| Crystal | Symmetry | Theory | Result |
|---|---|---|---|
| Fe₅S₄ | I4/m, #87 | GGA-PBEsol | transverse speed of sound in a polycrystal 3.446 km/s; elastic Debye temperature 500.2 K |
| Pb3MgSe2Te2 | R3m | GGA-PBEsol | bulk modulus 50 GPa |